DFT results

Zn2HgS3 [I212121] by Stillinger-Weber (force field) (remark: without LO-TO splitting) -> highest phonon wavenumber at q = 0 (without LO–TO splitting) 507 cm^-1
Sr3Au2Mg2P4 [#164], lattice fixed to that of Sr3Ag2Mg2P4 by PET-OMAD-S (machine-learned potential) (remark: without LO-TO splitting) -> highest phonon wavenumber at q = 0 (without LO–TO splitting) 324 cm^-1